Calculated properties

compound, space group, system, functional, remark, result
iridium, Fm3̄m, "Clᵢ defect, minimum-energy position, CN = 4 (Cl–Ir), via dissociation of HCl into dissolved Cl and free H₂", r2SCAN+rVV10 on rescaled r2SCAN geometries, "not checked against measurements; the small cell strains the interstitial, raising its energy", E_sol (no ZPE) 9.19 eV; ΔE_sol (with r2SCAN ZPE correction) 9.24 eV
"monoclinic (P21/c) Hf0.5Zr0.5O2 with Gd on 6.25% of the cation sites, Ga on 6.25% of the cation sites and compensating vacancies on 3.12% of the O sites", -, "stress-free, one quasi-random Hf14Zr14Gd2Ga2O62 cell", r2SCAN+rVV10, -, density ρ 7.786 g cm⁻³; effective frequency of the polar phonons 322 cm-1
amorphous SiO₂ surface with an OH density of 4.1 nm⁻², -, "reaction [C5H13O2Si]* + Mo(CO)6 → [C5H13O2Si]Mo(CO)5* + CO at a full inhibitor layer of trimethoxy(propyl)silane (bound by Si(nPr)(OMe)3 + H* → SiC5H13O2* + CH4O; 2.8 per nm²), supercell area 1.45 nm², p_gas = 10 Pa", transition-state theory on r2SCAN+rVV10, not checked against measurements; one patch of a glass that a learned potential made; the slab has a lower form; with estimated vibrations, "lg(r_net / s⁻¹) per site, competing pathways excluded, T = 150 °C -14.2; lg(r_net / s⁻¹) per site, competing pathways excluded, T = 250 °C -11.6; lg(r_net / s⁻¹) per site, competing pathways excluded, T = 350 °C -9.8"
gaseous MnH, -, name: manganese monohydride, r2SCAN-D4//ωB97X-D3(BJ), not checked against measurements, vertical detachment energy of the anion 0.72 eV
an isolated pair of neutral Ca and Kr atoms, -, "lowest electronic state found, head-on collision, by centre-of-mass energy", scalar-relativistic CCSD(T), not checked against measurements, minimum approach distance at an energy of 1 eV 2.532 Å; minimum approach distance at an energy of 3 eV 2.159 Å; minimum approach distance at an energy of 10 eV 1.792 Å; minimum approach distance at an energy of 30 eV 1.454 Å; minimum approach distance at an energy of 300 eV 0.809 Å; minimum approach distance at an energy of 1000 eV 0.546 Å
a free-standing (001) film of 3 cation layers cut from rutile (P42/mnm) SnO2, -, bare, r2SCAN+rVV10, not checked against measurements, surface energy γ (mean of both faces) 2.49 J m-2; energy with the rutile-structured bulk (P42/mnm) taken as zero 2338.4 meV per cation; magnitude of the vacuum potential step across the slab 0.00 eV
reaction Al(C₂H₅)Br* → AlBr* + C₂H₅* on Al-terminated γ-TiAl(110), -, -, harmonic transition-state theory on RPBE//rev-vdW-DF2, -, "log10 of the forward rate constant in s⁻¹ at 200 °C 7.4; log10 of the forward rate constant in s⁻¹ at 300 °C 8.2; log10 of the forward rate constant in s⁻¹ at 400 °C 8.8; common logarithm of the rate constant of the back reaction in s⁻¹ per site, at 300 °C and unit coverages 10.3"
gas-phase dissociative electron attachment e⁻ + EtCp → C5H4 (SMILES [C]1C=CC=C1) + C2H5⁻, -, parent molecule: ethylcyclopentadienyl radical, CCSD(T)//ωB97X-D3(BJ), not checked against measurements, minimum energy thermochemically required for the reaction at 0 K 4.64 eV
4H-silicon carbide, -, "Cr_C defect, Cr_C at the k site of the 4H polytype, relaxed off-site to a vacancy-interstitial-like geometry, +1 charge state with 3 unpaired electrons, 1×10²⁰ defects cm⁻³, without free-carrier scattering", HSE06 (partly with r2SCAN force constants) + T-matrix and Boltzmann transport, "the same calculation in r2SCAN missed its lab check on dopants that give free carriers; the defect's scattering is probably a little low; leaves out scattering by the defect's spin or reorientation; from a small supercell, whose images affect the defect strongly", "average phonon-defect relaxation rate 1/τ at 2 THz, force-constant change only 0.44 ns⁻¹; average phonon-defect relaxation rate 1/τ at 3 THz, force-constant change only 2.9 ns⁻¹; average phonon-defect relaxation rate 1/τ at 4 THz, force-constant change only 16 ns⁻¹; average phonon-defect relaxation rate 1/τ at 6 THz, force-constant change only 140 ns⁻¹; average phonon-defect relaxation rate 1/τ at 8 THz, force-constant change only 190 ns⁻¹; average phonon-defect relaxation rate 1/τ at 12 THz, force-constant change only 160 ns⁻¹"
gaseous MnBr(CO)5⁻, -, "doublet, anion of: bromopentacarbonylmanganese", ωB97X-D3(BJ), -, Hirshfeld charge on Mn -0.11 e; Hirshfeld charge on Br -0.53 e; lowest CO ligand charge (Hirshfeld) -0.14 e; most positive carbonyl ligand charge (Hirshfeld) -0.05 e; Hirshfeld spin density on Mn 0.53; Hirshfeld spin density on Br 0.22
"aqueous SiH₂(GeH₃)-GeH₃ + OH⁻ reaction (Si–Ge cleavage, SiGe cluster model)", -, "3 added explicit waters, c(etchant) = 1 mol/L, along the associative path", ωB97M-V/SMD//B3LYP-D4, "this method missed its lab check; no saddle was found, so a constrained structure stands in for it", "ΔE(TS2, Si–Ge cleavage) relative to separated reactants -33.3 kJ mol⁻¹"
indium(III) phosphide, -, "vacancy-assisted diffusion of substitutional Sn on In sites, path: the lowest for long-range travel, charge -2", HSE06 hybrid DFT, the same calculation in r2SCAN missed its lab check, "minimum eigenvalue of ΔP_ij = P_ij(saddle) − ⟨P_ij(ground state)⟩, averaged over orientations, P being the elastic dipole tensor (positive for expansion) -3.4 eV; middle eigenvalue of ΔP = P_saddle − ⟨P_ground state⟩, with ⟨ ⟩ the average over orientations (positive for lattice expansion) -1.1 eV; maximum eigenvalue of the elastic dipole difference P_saddle − ⟨P_gs⟩, with ⟨ ⟩ the average over orientations (positive = expansive) 5.3 eV"
a-Si₃N₄ with an areal density of 4.3 per nm² for NH₂ and 4.3 per nm² for NH, -, "reaction [C2H3O2]* + Hf(NMe2)4 → NMe2* + [C2H3O2]Hf(NMe2)3 (Hf(NMe2)4 = tetrakis(dimethylamido)hafnium) at a full inhibitor layer of acetic acid (bound by AcOH + NH2* → C2H3O2* + NH3; 4.3 per nm²), slab cell with a surface area of 1.16 nm²", ωB97M-V//r2SCAN+rVV10, not checked against measurements; an unconfirmed saddle; its edge-sharing tetrahedra may be unusually reactive; one patch of a glass that a learned potential made; the slab has a lower form, apparent activation energy relative to the separated reactants 0.61 eV; activation energy from the adsorbed state 1.59 eV
NH3 adsorbed on Ru(0001) precovered with 1.9 acac per nm², -, "1.59 nm² cell, acac: acetylacetonate", optB88-vdW//rev-vdW-DF2, the same calculation in rev-vdW-DF2 missed its lab check on clean surfaces, E_ads (negative if bound) -1.60 eV
the gas-phase ion-pair formation e⁻ + HfCl(NH3) → HfCl⁻ + NH3⁺ + e⁻, -, -, ωB97M-V//ωB97X-D3(BJ), not checked against measurements, minimum energy thermochemically required for the reaction at 0 K 10.85 eV
bcc W(100) with a thin TiN capping layer made by melt-quenching, -, "film areal density 44×10¹⁴ cm⁻², averaged over 2 structural models, A = 161 Å²", PBEsol + spin-orbit coupling + Boltzmann transport, "the same calculation in r2SCAN missed its lab check; a learned potential made the layer; the bare face reconstructs in this cell; so thin a layer can crystallize, which makes the result depend on the cell; a lower electronic state was found but not used", drift-momentum loss fraction 1 − p on electron scattering (specular = 0) 0.720; (ρ − ρ_bulk)·d per surface of a thick film 14.55 μΩ cm nm